Calculated properties

According to DFT-PBEsol, a (010) slab of BaSeS (space group Cc) (4.8 Å slab) has an ionization potential of 5.28 eV.

According to DFT-PBEsol, Cr substituting for V in rutile VO2 (space group P42/mnm) (12.5% Cr) has a density of states within about 0.4 eV of the Fermi level of 0.517 states/eV per atom, a spin polarisation near the Fermi level of 78.00 %, a net spin moment of the cell of 9.011 μB and a largest spin moment on one atom of 2.502 μB.

At the DFT-PBE level, neutral hydrogen at an interstitial site in β-Si3N4 (28-atom supercell) shows a largest shift of a host atom of 0.143 Å.

According to SevenNet-0 (machine-learned potential), CaSnTa2O7 (space group Imma) has a formation energy of -2.67 eV per atom.

At the rVV10 level, neutral hydrogen at an interstitial site in WMoS2Te2 (space group P-6m2) (relative to the pure elements, supercell of 24 atoms) shows a formation energy of 0.36 eV.

At the DFT-PBEsol level, neutral hydrogen at an interstitial site in ordered Si0.5Ge0.5 (space group Cm) (Ge-rich environment, 32 atoms per supercell) shows a formation energy of 1.43 eV.

At the HSE03 level, a free-standing 2D crystal of NiClI (space group R3m) (1L) shows a calculated band gap of 1.85 eV.

According to vdW-DF-cx, a neutral Co-on-Ni antisite (site 2 of 2) in CoNi4Si10 (space group Immm) (30-atom cell) has a density of states within about 0.4 eV of the Fermi level of 0.183 states/eV per atom.

At the PBE+D3(BJ) level, a sheet of VPt2Se6 (space group C2/m) (1 layer) (remark: doubtful: the cell's symmetry or starting geometry may have kept it from a lower structure) shows a calculated band gap of 0.00 eV.

According to DFT-PBEsol, a (010) slab of NbWMo (space group Fmm2) (11.3 Å slab) has a density of states within about 0.2 eV of the Fermi level of 0.811 states/eV per atom.

At the PBE+rVV10L level, a free-standing 2D crystal of α-Bi2Se3 (2 ML) shows an electron affinity of 5.12 eV.

According to DFT-PBE, the (010) surface of TiSi (space group Cmmm) (8.4 Å film) has a mean distance to the nearest neighbour of 2.633 Å, a distance between the film's outermost nuclei of 6.299 Å and a shortest distance between two atoms of 2.632 Å.

At the HSE06@PBE level, the (11-20) surface of CdHgBeTe3 (space group P3m1) (8.9 Å film) shows an ionization potential of 5.61 eV.

According to PET-OMat-S (machine-learned potential), Ni3RuSi8 (space group Pm-3m) has a formation energy of -0.37 eV per atom.

According to DFT-PBE, the (001) surface of eta-AuSn4 (space group Ccce) (6.6 Å film) has a density of states within about 0.2 eV of the Fermi level of 0.427 states/eV per atom.

At the LAK level, a (11-20) slab of AgInGe2O6 (space group R-3) (10.4 Å slab) (remark: doubtful: it includes the strain energy of another functional's geometry) shows a surface energy of 0.65 J/m².

According to DFT-r2SCAN, gallium on the silicon site (site 1 of 2) in CoPtGeSi (space group Pm) (25% Ga doping) has a density of states within about 0.4 eV of the Fermi level of 0.283 states/eV per atom.

At the SevenNet-l3i5 (machine-learned potential) level, a neutral iron antisite on the aluminum site in L21 VFe2Al (relative to the pure elements, supercell of 32 atoms) shows a formation energy of 1.10 eV.

According to BKS (force field), the (001) surface of alpha-cristobalite SiO2 (space group P41212) (5.3 Å film) has a surface energy of 3.13 J/m². Measurements on SiO2 (phase not stated) find a mean surface energy of 0.287 J/m².

According to DFT-PBEsol, the (010) surface of PdNiGe2 (space group P21/m) (7.0 Å film) has a mean distance to the nearest neighbour of 2.347 Å, a distance between the film's outermost nuclei of 5.167 Å and a shortest distance between two atoms of 2.278 Å.

According to PBE0+D3(BJ), ordered TaAs0.75P0.25 (space group C2) (remark: doubtful) has a calculated gap between filled and empty levels of 0.868 eV.

At the rSCAN level, Hf3ZrSe4Te4 (space group Cm) shows a density of states within about 0.4 eV of the Fermi level of 0.169 states/eV per atom.

According to DFT-HSE06, Ca2Ge (space group Pnma) has a calculated band gap of 0.75 eV.

According to DFT-PBEsol, ordered GaAs0.8Sb0.2 (space group Cm) has a lattice constant a of 7.050 Å, a lattice constant b of 4.070 Å and a lattice constant c of 16.79 Å.